1. low-cristobalite SiO<sub>2</sub> (101) facet terminated by single silanols at 4.9/nm², surface O atom (bonded to Si, and to Ta of the adsorbate; 0.3 Å below the adsorbate-free surface's top heavy atom) beside the adsorbed product of the step O-TaCl4* + BEt3 → O-TaEtCl3* + BEt2Cl (earlier: TaCl5 binds at O-H and loses Cl as HCl), surface coverage 0.61 nm⁻²: PBEsol ΔSCF on r²SCAN+rVV10 geometries (remark: its lab check passed, but had no case like this; the product may have lower forms) O 1s BE (vs. E<sub>vac</sub> of the adsorbate-free surface, one-point calibration to experiment) 537.70 eV, O 1s relative binding energy (substrate line set to zero) -0.24 eV
2. hydroxylated (-111) face of monoclinic-phase HfO<sub>2</sub> bearing 2.3 terminal and 2.3 bridging OH groups per square nanometer, surface O atom (bonded to Hf, and to Si of the adsorbate; accepting an H bond from O; level with the adsorbate-free surface's top heavy atom) beside the adsorbed product of the step O-H* + SiPh(OMe)3 → O-SiPh(OMe)2* + MeOH, surface coverage 0.76 nm⁻²: HSE06 ΔSCF on r²SCAN+rVV10 geometries (remark: its lab check passed, but had no case like this; the product may have lower forms) O 1s BE (vs. E<sub>vac</sub> of the adsorbate-free surface, one-point calibration to experiment) 535.16 eV, O 1s relative binding energy (substrate line set to zero) -0.04 eV
3. amorphous Al<sub>2</sub>O<sub>3</sub> surface at a coverage of 7.2 F atoms per nm², O atom (bonded to C, and to Al of the surface) of intact adsorbed acetic acid, surface coverage 0.90 nm⁻²: HSE06 ΔSCF on r²SCAN+rVV10 geometries (remark: its lab check passed, but had no case like this; one small patch, and a learned potential made the glass; the surface is metastable, as it has a lower form) O 1s BE (vs. E<sub>vac</sub> of the adsorbate-free surface, one-point calibration to experiment) 540.10 eV, O 1s relative binding energy (substrate line set to zero) 2.38 eV